Relaxed structures from a DFT study of these cases:
- C on O's site with added H near the interface of amorphous Al2O3 on amorphous InGaZnO4
- C on O's site near the interface of amorphous Al2O3 on amorphous InGaZnO4

They can include metastable forms and reference structures, such as a clean host or a free molecule. Learned potentials proposed many of the starting structures, and made any amorphous part.

A periodic cell (Al52CGa20HIn20O157Zn20, charge +1), relaxed in r2SCAN:
271
Lattice="11 0 0 0 11 0 0 0 25.6374" pbc="T T T"
Ga 8.251 3.768 0.335
O 7.656 9.58 0.283
O 0.282 9.959 0.313
Zn 6.899 0.314 0.638
In 2.51 3.825 0.55
In 3.493 7.342 0.623
Zn 3.616 0.468 0.727
O 1.424 7.693 0.963
O 9.007 5.301 1.118
In 10.994 6.12 1.172
In 9.441 9.071 1.198
O 5.899 3.318 1.303
H 6.25 7.915 1.347
O 3.63 5.28 1.494
C 5.404 7.254 1.538
O 8.971 2.642 1.647
Ga 5.543 5.246 1.556
O 3.423 9.726 1.601
O 3.142 2.129 1.67
Zn 10.859 2.892 1.703
O 0.42 1.016 1.822
Zn 1.58 9.522 1.841
O 5.746 0.334 2.205
O 0.868 4.416 2.212
Ga 5.904 2.099 2.65
O 9.789 7.457 2.59
O 8.979 10.475 2.698
O 4.893 7.555 2.918
Zn 8.574 5.621 3.015
Ga 10.566 0.232 3.237
O 6.562 5.371 3.248
In 4.557 9.865 3.365
Ga 2.989 1.946 3.474
O 0.601 9.644 3.523
Zn 8.891 2.741 3.594
O 1.307 6.695 3.57
O 7.235 1.893 3.907
Ga 1.491 4.831 3.93
O 4.715 2.631 3.978
Zn 3.199 7.007 3.954
Ga 10.945 7.88 3.994
O 3.131 0.267 4.154
O 9.437 4.404 4.337
O 1.783 2.957 4.369
Zn 5.173 4.622 4.397
O 6.308 9.354 4.352
In 7.711 10.853 4.42
In 6.365 7.295 4.501
O 10.177 1.397 4.59
O 3.341 5.158 4.584
O 3.34 8.656 4.922
Zn 1.92 9.998 4.993
O 8.209 6.823 5.216
Ga 5.771 2.221 5.604
Zn 0.137 2.892 5.591
O 6.353 3.974 5.791
O 0.914 4.835 5.8
O 10.891 8.015 5.784
O 9.041 10.061 5.822
O 6.674 0.735 6.072
In 8.476 4.863 6.113
O 5.255 6.671 6.171
In 2.814 3.921 6.336
O 4.138 2.187 6.581
O 1.111 10.61 6.674
Zn 0.474 6.417 6.757
In 8.929 8.165 6.781
In 10.04 0.495 6.93
In 4.03 8.153 6.906
Zn 2.782 0.798 7.061
O 1.479 2.449 7.138
O 9.718 2.637 7.074
O 4.244 10.242 7.314
Zn 5.752 5.252 7.5
O 9.661 6.159 7.5
O 1.964 7.546 7.559
Ga 0.981 9.133 7.807
In 6.471 10.718 7.823
O 7.141 8.701 7.857
O 4.011 4.412 7.984
O 7.558 4.474 7.958
O 8.468 0.378 8.409
Ga 4.38 2.636 8.529
O 10.272 8.866 8.461
O 6.06 1.851 8.626
In 8.072 2.539 8.572
In 0.289 3.029 8.762
O 3.337 1.075 9.067
Zn 8.74 5.481 9.137
O 4.277 8.211 9.067
O 10.968 0.945 9.164
Ga 3.911 10.1 9.206
O 2.008 9.645 9.328
O 5.942 6.008 9.371
Zn 2.33 7.495 9.57
O 9.549 3.752 9.714
In 6.36 8.043 9.68
O 5.681 10.359 9.899
Zn 1.642 0.453 9.967
O 1.695 3.862 10.02
Ga 10.059 7.904 10.064
O 8.387 7.048 10.249
In 9.4 0.185 10.361
O 4.524 3.341 10.395
Ga 4.715 5.206 10.431
O 0.531 6.881 10.359
Zn 6.006 1.345 10.554
O 7.927 1.704 10.653
O 3.204 6.312 10.812
Ga 2.865 2.953 11.195
O 9.769 9.34 11.225
O 2.112 1.339 11.586
In 1.202 5.283 11.607
In 9.159 2.978 11.735
O 3.406 9.317 11.791
Zn 7.526 6.341 11.995
Ga 4.216 7.464 11.992
O 5.91 8.415 11.981
O 5.415 5.878 12.102
O 10.096 0.962 12.291
O 5.176 1.196 12.261
O 0.009 3.573 12.322
Zn 5.048 10.289 12.268
O 8.134 4.62 12.455
O 2.791 4.123 12.598
Ga 0.841 1.243 12.886
Ga 9.787 8.954 13.025
O 8.3 7.787 13.241
Ga 2.272 9.131 13.264
O 0.518 8.295 13.377
Zn 4.328 4.809 13.453
O 3.197 7.363 13.495
O 0.471 5.613 13.588
Ga 5.968 1.973 13.68
O 7.843 2.171 13.736
Ga 6.673 8.454 13.786
O 1.474 10.76 13.82
O 5.876 3.776 14.015
Al 0 3.985 14.1
Al 7.705 4.085 14.077
O 6.265 10.214 14.06
O 0.545 2.245 14.392
O 9.48 10.043 14.478
Al 0.598 6.989 14.586
In 9.357 1.148 14.822
O 9.358 3.835 14.889
O 7.399 5.615 15.034
O 3.023 9.248 15.095
O 5.679 7.629 15.22
O 4.074 5.697 15.317
Al 3.567 7.519 15.298
O 5.332 1.462 15.388
O 10.154 7.289 15.545
Al 1.841 10.463 15.576
O 3.008 3.373 15.748
O 1.908 6.766 15.702
Al 6.197 10.946 15.668
Al 5.765 5.737 15.827
O 0.649 4.253 15.919
Al 9.754 9.033 15.926
Al 2.405 5.038 16.031
Al 8.605 6.531 16.005
Al 1.312 2.513 16.073
O 7.844 0.339 16.233
O 2.154 1.004 16.28
O 8.13 8.299 16.296
Al 4.552 2.775 16.378
O 0.351 9.731 16.356
O 10.447 1.926 16.61
Al 9.709 3.623 16.705
O 5.673 4.142 16.777
O 5.478 9.783 16.767
Al 6.458 8.25 16.904
O 8.885 5.22 17.192
O 8.003 2.882 17.259
O 3.876 7.686 17.251
O 6.599 6.423 17.364
Al 7.206 4.407 17.634
O 2.631 10.201 17.695
Al 7.856 1.214 17.776
O 2.425 5.224 17.805
Al 4.093 9.349 17.765
O 4.209 1.964 17.905
O 1.49 2.636 18.031
Al 2.557 1.086 18.118
Al 0.891 9.631 18.07
Al 2.637 6.895 18.284
O 10.283 3.613 18.501
O 1.293 7.983 18.528
O 6.415 0.608 18.605
Al 10.812 1.865 18.608
Al 1.131 4.335 18.709
O 6.69 8.546 18.671
O 10.166 9.18 18.678
O 0.784 0.269 18.815
O 9.244 0.918 18.82
O 0.114 5.794 19.035
Al 7.166 6.848 19.133
O 7.427 4.814 19.347
Al 9.415 5.109 19.25
O 8.903 6.893 19.315
Al 10.642 7.508 19.318
Al 5.035 1.586 19.452
O 4.464 9.419 19.545
Al 6.307 10.034 19.697
Al 9.456 10.412 19.706
O 3.224 0.938 19.895
O 3.388 6.764 19.889
O 5.884 6.465 20.31
O 0.415 2.023 20.41
O 5.897 2.905 20.438
O 1.918 4.262 20.367
O 7.931 10.194 20.449
Al 4.752 7.833 20.61
Al 0.97 0.318 20.661
O 5.51 0.427 20.834
Al 6.106 4.734 20.811
O 1.97 9.815 20.86
Al 3.69 10.504 20.924
O 9.683 4.766 20.983
Al 2.912 5.553 21.08
O 10.984 7.566 21.064
O 10.366 10.555 21.183
O 6.067 8.866 21.348
Al 1.295 3.033 21.503
O 4.365 4.726 21.734
Al 6.563 1.764 21.757
Al 10.992 5.821 21.812
Al 1.559 8.247 21.782
O 3.582 8.299 21.926
Al 7.425 9.7 22.028
O 1.751 6.371 22.134
O 8.194 2.465 22.249
O 7.094 4.998 22.349
Al 8.775 4.284 22.439
O 1.079 0.692 22.474
O 2.708 2.569 22.541
O 0.435 4.033 22.642
O 3.826 10.981 22.732
O 7.005 0.228 22.913
Al 10.772 10.571 22.894
Al 4.143 3.461 22.961
O 5.525 2.347 23.106
O 9.733 5.922 23.13
O 8.378 8.868 23.25
Al 2.518 0.977 23.349
O 0.596 9.024 23.256
Al 4.189 8.142 23.552
Al 5.346 0.109 23.651
Al 8.659 1.776 23.852
Al 6.456 5.751 23.88
O 4.973 6.633 23.893
Al 9.168 7.337 23.898
O 5.49 9.322 24.089
O 9.992 0.594 24.161
O 9.309 3.544 24.222
Al 0.088 3.941 24.338
O 2.739 8.283 24.533
O 7.542 6.985 24.575
Al 7.048 8.677 24.583
O 4.069 3.559 24.724
O 2.156 0.564 24.985
O 6.691 4.406 24.986
Al 0.957 8.512 24.962
Al 5.726 2.762 25.072
O 5.155 0.92 25.21
O 7.483 1.926 25.183
O 1.004 5.145 25.217
O 10.231 7.726 25.241
O 0.581 2.596 25.395
Al 0.495 0.779 25.633

A periodic cell (Al52CGa20HIn20O157Zn20, charge +2, net moment 1 μB), relaxed in r2SCAN:
271
Lattice="11 0 0 0 11 0 0 0 25.6374" pbc="T T T"
O 0.254 9.959 0.214
Ga 8.29 3.673 0.262
Ga 5.314 5.073 0.326
O 7.546 9.37 0.257
In 2.436 3.872 0.478
Zn 3.657 0.476 0.729
Zn 6.901 0.146 0.75
O 8.992 5.273 0.935
O 5.904 3.257 1.089
In 10.915 6.127 1.071
In 9.412 9.092 1.076
O 3.71 5.421 1.22
C 6.211 6.794 1.228
O 1.212 7.791 1.193
In 3.249 7.485 1.325
H 5.455 7.63 1.343
O 3.099 2.216 1.615
O 9.02 2.637 1.614
O 3.261 9.724 1.642
O 0.4 0.972 1.732
Zn 10.901 2.899 1.665
Zn 1.388 9.853 1.856
O 5.458 0.357 2.111
O 0.855 4.489 2.169
O 6.761 6.626 2.441
Ga 5.634 2.143 2.491
O 9.671 7.533 2.514
O 8.72 10.58 2.51
Zn 8.556 5.853 2.778
Ga 10.294 0.362 3.075
O 4.278 7.677 3.201
Ga 2.768 2.05 3.41
Zn 8.676 2.894 3.501
O 0.324 9.774 3.511
In 4.27 9.954 3.497
O 1.082 6.735 3.715
O 6.999 1.978 3.753
O 4.506 2.751 3.855
Ga 1.186 4.871 3.992
Ga 10.745 7.981 3.961
O 2.835 0.379 4.11
O 9.197 4.62 4.132
Zn 4.766 4.736 4.225
O 1.515 2.988 4.315
In 7.614 0.03 4.445
O 9.896 1.53 4.407
In 6.093 7.541 4.404
O 6.086 9.603 4.42
Zn 2.835 7.165 4.457
O 3.032 5.217 4.644
Zn 1.555 10.191 5.015
O 7.93 7.04 5.122
O 3.003 8.915 5.189
O 6.25 4.263 5.266
Ga 5.723 2.434 5.437
Zn 0.011 2.723 5.625
O 10.698 8.095 5.764
O 8.893 10.181 5.844
O 0.665 4.816 5.878
In 8.262 5.098 5.915
O 6.722 1.067 6.125
O 5.021 6.803 6.092
In 2.634 3.998 6.405
O 4.122 2.343 6.51
Zn 0.271 6.486 6.737
In 8.739 8.268 6.745
O 0.957 10.693 6.782
In 3.937 8.314 6.994
Zn 2.765 0.88 7.072
O 1.418 2.446 7.145
O 9.681 2.519 7.122
In 9.918 0.391 7.192
Zn 5.594 5.45 7.435
O 9.397 6.266 7.404
O 4.211 10.4 7.371
O 1.827 7.558 7.581
O 7.341 4.447 7.684
O 6.952 8.8 7.8
Ga 0.9 9.155 7.836
In 6.36 10.855 7.789
O 3.936 4.515 7.956
In 7.979 2.58 8.511
Ga 4.337 2.731 8.498
O 10.166 8.941 8.454
O 8.321 0.366 8.558
O 5.987 1.913 8.667
In 0.168 3.081 8.765
Zn 8.422 5.553 8.999
O 3.264 1.187 9.068
O 4.204 8.303 9.092
O 10.823 1.017 9.296
O 5.93 6.081 9.311
O 1.952 9.714 9.327
Ga 3.851 10.206 9.287
O 9.367 3.879 9.605
Zn 2.252 7.557 9.589
In 6.305 8.162 9.693
Zn 1.55 0.518 9.944
O 5.618 10.437 9.945
O 1.619 3.913 9.963
Ga 9.974 7.965 10.069
O 8.296 7.124 10.198
O 4.473 3.408 10.347
Ga 4.689 5.264 10.395
O 0.462 6.955 10.364
In 9.28 0.251 10.54
Zn 5.942 1.44 10.593
O 7.872 1.81 10.698
O 3.182 6.373 10.779
Ga 2.803 2.995 11.14
O 9.744 9.379 11.283
O 2.058 1.381 11.555
In 1.193 5.356 11.595
In 9.122 3.116 11.686
O 3.407 9.333 11.787
O 5.403 5.905 12.049
Zn 7.485 6.393 11.976
Ga 4.218 7.491 11.984
O 5.92 8.437 11.973
O 5.125 1.238 12.292
O 10.954 3.687 12.255
Zn 5.05 10.32 12.295
O 10.055 1.037 12.47
O 2.799 4.188 12.515
O 8.082 4.683 12.47
Ga 0.87 1.235 12.926
Ga 9.81 8.918 13.082
O 8.303 7.777 13.242
Ga 2.291 9.111 13.271
Zn 4.31 4.841 13.443
O 0.549 8.266 13.389
O 3.233 7.35 13.501
O 0.598 5.609 13.634
Ga 5.924 2.023 13.705
O 7.788 2.204 13.757
Ga 6.69 8.456 13.803
O 1.491 10.744 13.82
O 5.857 3.829 14.033
Al 0.059 3.994 14.066
Al 7.72 4.086 14.088
O 6.257 10.21 14.059
O 0.845 2.404 14.301
O 9.517 9.992 14.54
Al 0.655 6.987 14.634
In 9.293 1.107 14.768
O 9.421 3.816 14.835
O 7.449 5.584 15.081
O 3.083 9.243 15.077
O 5.723 7.615 15.232
O 4.109 5.695 15.331
Al 3.624 7.516 15.317
O 5.333 1.452 15.4
O 10.203 7.264 15.578
Al 1.898 10.448 15.561
Al 6.189 10.929 15.677
O 3.056 3.377 15.782
Al 5.803 5.708 15.841
O 1.964 6.774 15.752
Al 1.386 2.487 16.042
O 0.67 4.239 16.003
Al 8.656 6.505 16.042
Al 9.819 9.007 16.013
Al 2.442 5.035 16.06
O 7.841 0.304 16.218
O 2.229 0.969 16.282
O 8.183 8.268 16.327
O 0.458 9.677 16.348
Al 4.587 2.766 16.404
O 10.514 1.865 16.462
Al 9.822 3.574 16.656
O 5.723 4.115 16.793
O 5.534 9.754 16.809
Al 6.521 8.227 16.932
O 8.079 2.824 17.216
O 8.962 5.162 17.196
O 3.959 7.658 17.285
O 6.66 6.401 17.379
Al 7.287 4.344 17.593
O 2.742 10.16 17.738
Al 7.92 1.165 17.763
O 2.519 5.189 17.836
O 4.271 1.924 17.916
Al 4.191 9.298 17.856
O 1.541 2.562 18.037
Al 2.624 1.029 18.119
Al 0.989 9.57 18.055
Al 2.73 6.859 18.317
O 10.343 3.512 18.486
O 1.373 7.934 18.549
O 6.498 0.558 18.642
O 10.203 9.09 18.574
Al 10.902 1.786 18.657
Al 1.204 4.272 18.681
O 6.778 8.513 18.713
O 0.876 0.186 18.831
O 9.331 0.83 18.769
O 0.178 5.72 18.996
Al 7.233 6.8 19.139
Al 9.486 5.034 19.202
O 7.479 4.729 19.312
O 8.972 6.817 19.334
Al 10.719 7.438 19.298
Al 5.108 1.529 19.443
O 4.584 9.332 19.656
Al 9.517 10.313 19.657
Al 6.413 9.987 19.759
O 3.31 0.895 19.906
O 3.466 6.745 19.934
O 5.972 6.397 20.342
O 5.933 2.819 20.449
O 2.011 4.173 20.351
O 0.507 1.902 20.451
O 8.017 10.168 20.502
Al 1.057 0.172 20.702
Al 6.192 4.624 20.719
Al 4.861 7.758 20.752
O 5.569 0.355 20.857
O 9.775 4.664 20.935
O 2.154 9.686 20.898
Al 3.801 10.496 20.929
O 0.106 7.476 21.039
Al 2.986 5.483 21.064
O 10.504 10.378 21.078
Al 1.396 2.945 21.493
O 6.213 8.762 21.514
Al 6.569 1.631 21.791
O 4.444 4.7 21.764
Al 0.07 5.732 21.78
Al 1.692 8.113 21.801
O 1.818 6.229 22.144
O 3.695 7.991 22.143
Al 7.639 9.588 22.117
O 8.245 2.266 22.2
O 7.244 4.841 22.197
Al 8.88 4.06 22.324
O 1.101 0.452 22.523
O 2.783 2.448 22.585
O 0.486 3.925 22.602
O 3.916 10.825 22.764
Al 10.674 10.24 22.851
O 6.999 0.045 23.007
Al 4.199 3.417 22.954
O 9.119 9.073 22.961
O 5.62 2.392 23.107
O 9.887 5.882 23.13
Al 2.558 0.808 23.335
O 0.815 8.846 23.296
Al 6.721 5.694 23.626
Al 9.382 7.452 23.69
Al 5.391 10.687 23.746
Al 8.711 1.639 23.823
Al 4.138 7.807 23.808
O 10.061 0.529 24.133
O 9.318 3.454 24.128
O 7.667 7.12 24.066
O 5.201 6.422 24.233
Al 0.064 3.974 24.272
O 5.371 9.007 24.385
O 4.204 3.67 24.746
O 6.793 4.39 24.837
Al 5.829 2.524 24.945
O 2.798 7.963 24.898
O 2.2 0.563 25.008
Al 1.012 8.425 25.044
O 5.194 0.775 25.133
O 7.55 1.819 25.171
O 1.002 5.165 25.161
O 10.254 7.69 25.212
Al 6.652 8.041 25.177
O 0.581 2.626 25.351
Al 0.465 0.78 25.469

A periodic cell (Al52CGa20HIn20O157Zn20, charge +2, net moment 1 μB), relaxed in r2SCAN:
271
Lattice="11 0 0 0 11 0 0 0 25.6374" pbc="T T T"
O 7.569 9.505 0.133
O 0.195 9.935 0.23
Ga 8.321 3.701 0.325
Zn 6.853 0.233 0.539
In 2.557 3.953 0.511
Zn 3.571 0.516 0.676
In 3.308 7.489 1.036
In 10.868 6.107 1.1
O 1.252 7.737 1.125
In 9.344 9.059 1.088
O 5.829 3.228 1.238
Ga 5.724 5.183 1.209
O 8.909 5.284 1.151
O 3.87 5.484 1.262
C 6.112 7.478 1.381
O 3.084 2.206 1.624
O 9.101 2.605 1.616
O 3.315 9.695 1.593
Zn 0.003 2.837 1.67
O 0.444 0.911 1.773
Zn 1.43 9.762 1.799
H 7.093 7.533 1.887
O 5.66 0.295 2.123
O 0.922 4.459 2.149
O 5.105 7.766 2.278
Ga 5.851 2.044 2.596
O 9.701 7.462 2.562
O 8.889 10.455 2.627
O 6.419 5.456 3.032
Zn 8.544 5.708 3.06
Ga 10.461 0.236 3.18
In 4.492 9.934 3.331
Ga 2.903 1.973 3.421
Zn 8.87 2.739 3.531
O 0.517 9.668 3.535
O 1.242 6.686 3.7
O 7.203 1.876 3.82
O 4.655 2.599 3.921
Ga 1.361 4.805 3.93
Ga 10.864 7.907 3.942
O 3.038 0.284 4.073
Zn 5.103 4.577 4.177
O 1.661 2.931 4.324
O 9.399 4.404 4.299
O 6.218 9.317 4.291
In 6.235 7.276 4.395
In 7.653 10.838 4.38
O 10.095 1.385 4.546
O 3.266 5.081 4.523
Zn 2.942 6.941 4.591
O 3.347 8.716 4.885
Zn 1.848 10.036 4.967
O 8.08 6.78 5.104
Ga 5.707 2.245 5.568
Zn 0.078 2.826 5.603
O 6.273 4.023 5.648
O 10.779 8.002 5.742
O 0.871 4.815 5.826
O 8.946 10.058 5.81
O 6.581 0.727 6
O 5.076 6.676 6.041
In 8.408 4.84 6.062
In 2.759 3.889 6.332
O 4.093 2.183 6.559
Zn 0.384 6.426 6.73
In 8.838 8.148 6.732
O 1.061 10.6 6.663
In 9.985 0.448 6.953
In 4.097 8.241 6.958
Zn 2.729 0.798 7.101
O 1.432 2.423 7.134
O 9.673 2.595 7.063
O 4.203 10.291 7.337
Zn 5.683 5.255 7.418
O 9.549 6.161 7.433
O 1.954 7.564 7.482
O 7.007 8.673 7.758
Ga 0.948 9.126 7.806
In 6.436 10.741 7.792
O 3.976 4.41 7.94
O 7.477 4.436 7.886
O 8.422 0.348 8.418
O 10.227 8.845 8.429
Ga 4.362 2.643 8.525
O 6.036 1.846 8.603
In 8.049 2.531 8.575
In 0.25 3.03 8.772
O 3.311 1.087 9.081
Zn 8.633 5.487 9.089
O 4.248 8.24 9.085
O 10.924 0.942 9.163
O 5.899 6.042 9.273
O 1.971 9.65 9.318
Ga 3.884 10.125 9.266
Zn 2.302 7.485 9.534
O 9.495 3.78 9.683
In 6.351 8.07 9.678
O 5.692 10.36 9.865
Zn 1.599 0.455 9.975
O 1.671 3.88 9.995
Ga 10.034 7.914 10.062
O 8.348 7.067 10.212
O 0.508 6.88 10.316
In 9.375 0.186 10.393
O 4.51 3.365 10.357
Ga 4.713 5.231 10.391
Zn 6.001 1.322 10.546
O 7.917 1.717 10.647
O 3.199 6.334 10.785
Ga 2.853 2.978 11.173
O 9.766 9.338 11.242
O 2.094 1.369 11.564
In 1.195 5.305 11.607
In 9.146 2.998 11.742
O 3.421 9.349 11.757
O 5.429 5.893 12.044
Zn 7.53 6.37 12.004
Ga 4.229 7.481 11.965
O 5.923 8.433 11.98
O 10.095 0.978 12.299
O 5.185 1.208 12.256
O 10.994 3.608 12.312
Zn 5.041 10.302 12.347
O 8.144 4.652 12.459
O 2.807 4.157 12.564
Ga 0.846 1.262 12.887
Ga 9.805 8.97 13.065
O 8.313 7.804 13.242
Ga 2.288 9.136 13.245
Zn 4.341 4.835 13.441
O 0.539 8.299 13.372
O 3.231 7.385 13.477
O 0.502 5.628 13.602
Ga 5.982 2 13.67
O 7.86 2.192 13.725
Ga 6.692 8.463 13.805
O 1.498 10.774 13.788
O 5.892 3.803 13.995
Al 0.015 4.002 14.105
Al 7.722 4.112 14.085
O 6.263 10.222 14.066
O 0.604 2.286 14.376
O 9.511 10.039 14.536
Al 0.619 7.008 14.604
In 9.349 1.145 14.838
O 9.375 3.848 14.894
O 7.421 5.638 15.048
O 3.073 9.277 15.061
O 5.701 7.652 15.235
O 4.102 5.721 15.305
Al 3.603 7.548 15.296
O 5.341 1.48 15.368
Al 1.887 10.489 15.536
O 10.186 7.301 15.58
O 3.029 3.397 15.739
O 1.945 6.793 15.699
Al 6.19 10.96 15.677
Al 5.786 5.768 15.842
O 0.667 4.267 15.942
Al 2.432 5.063 16.033
Al 8.631 6.544 16.027
Al 9.803 9.045 16.024
Al 1.343 2.523 16.068
O 7.834 0.358 16.235
O 2.194 1.012 16.274
O 8.155 8.306 16.319
O 0.442 9.733 16.329
Al 4.574 2.8 16.363
O 10.47 1.921 16.586
Al 9.734 3.616 16.711
O 5.698 4.162 16.764
O 5.513 9.796 16.802
Al 6.494 8.269 16.941
O 8.899 5.216 17.207
O 8.02 2.885 17.273
O 3.916 7.707 17.27
O 6.611 6.444 17.389
Al 7.22 4.41 17.64
O 2.715 10.223 17.729
Al 7.87 1.216 17.785
O 2.473 5.239 17.81
Al 4.158 9.35 17.837
O 4.255 1.991 17.888
O 1.515 2.631 18.03
Al 0.965 9.645 18.042
Al 2.603 1.095 18.115
Al 2.687 6.908 18.304
O 10.306 3.589 18.507
O 1.339 8.002 18.528
O 10.156 9.156 18.524
O 6.442 0.614 18.641
Al 10.847 1.838 18.623
Al 1.154 4.339 18.675
O 6.718 8.562 18.723
O 0.833 0.253 18.822
O 9.274 0.882 18.791
O 0.127 5.796 18.95
Al 9.44 5.114 19.217
Al 7.185 6.852 19.163
O 8.927 6.898 19.318
Al 10.675 7.506 19.26
Al 5.069 1.611 19.444
O 7.424 4.824 19.355
O 4.529 9.414 19.641
Al 9.448 10.347 19.64
Al 6.349 10.057 19.768
O 3.3 0.982 19.873
O 3.424 6.788 19.92
O 0.435 1.97 20.433
O 1.921 4.264 20.354
O 5.928 6.481 20.385
O 5.896 2.92 20.458
O 7.956 10.21 20.497
Al 0.947 0.246 20.705
Al 4.801 7.843 20.731
Al 6.128 4.725 20.817
O 5.542 0.451 20.871
O 9.712 4.771 20.947
O 2.07 9.805 20.876
Al 3.733 10.584 20.911
O 0.058 7.557 20.996
Al 2.916 5.556 21.077
O 10.416 10.418 21.07
Al 1.286 3.035 21.48
O 6.128 8.865 21.525
Al 6.558 1.766 21.787
O 4.361 4.751 21.783
Al 10.997 5.845 21.787
Al 1.615 8.214 21.773
O 1.748 6.322 22.148
O 3.588 8.153 22.053
Al 7.558 9.686 22.127
O 8.214 2.44 22.236
Al 8.837 4.277 22.415
O 7.126 4.947 22.365
O 0.967 0.52 22.531
O 2.669 2.499 22.535
O 0.394 4.001 22.625
O 3.83 10.968 22.728
Al 4.105 3.43 22.94
Al 10.561 10.295 22.852
O 6.997 0.201 23
O 9.014 9.123 22.975
O 5.573 2.458 23.122
O 9.744 5.984 23.083
Al 2.435 0.877 23.317
O 0.7 8.902 23.267
Al 9.249 7.516 23.742
Al 4.099 8.068 23.698
Al 5.328 10.952 23.683
Al 8.638 1.733 23.829
Al 6.565 5.8 23.82
O 9.957 0.572 24.163
O 9.294 3.568 24.221
O 5.148 6.757 24.18
Al 0.092 3.917 24.319
O 7.601 7.176 24.267
O 5.288 9.287 24.314
O 4.057 3.573 24.708
O 2.725 8.12 24.764
O 2.127 0.512 24.981
Al 5.695 2.713 25.027
Al 0.93 8.447 24.998
O 6.664 4.6 25.149
Al 6.456 8.22 25.143
O 5.141 0.911 25.169
O 7.471 1.992 25.178
O 0.989 5.144 25.201
O 10.21 7.674 25.228
O 0.57 2.571 25.359
Al 0.405 0.748 25.49
